DFT results

## orthorhombic zirconium disilicide (Cmcm), S at a vacancy trap on the Zr sublattice
PBEsol on rescaled r²SCAN geometries results
remark: not checked against measurements
log10 of the vacancies per host atom needed to trap half of the S (100 °C): -31.9
log10 of the vacancies per host atom needed to trap half of the S (400 °C): -17.9
log10 of the vacancies per host atom needed to trap half of the S (800 °C): -11.4

## cubic trinickel silicide (Pm$\bar{3}$m), S at a vacancy trap on the Si sublattice
PBEsol on rescaled r²SCAN geometries results
remark: not checked against measurements; the small cell strains the interstitial, raising its energy
log10 of the vacancies per host atom needed to trap half of the S (100 °C): -77.4
log10 of the vacancies per host atom needed to trap half of the S (400 °C): -43.3
log10 of the vacancies per host atom needed to trap half of the S (800 °C): -27.5